First-principles data

RPBE+D3 run on Cl2INa3 (space group P-3m1, no. 164), Se at the I position (SeI), substitution level 1/4 (remark: doubtful) finished: total magnetic moment per cell = 1 Bohr magnetons
GGA-PBEsol run on N2SrV (space group P21/c, no. 14), (010) facet, slab thickness = 3.7 Å finished: average distance from each atom to its closest neighbor = 2.037 Å, slab thickness d between the centres of the outermost atoms = 2.165 Å, min. internuclear distance = 1.882 Å